Compound & Space group & Method & Volume [Å³/atom] \\
\hline
LaRu4AlGe3 & I4mm & DFT (r2SCAN) & 16 \\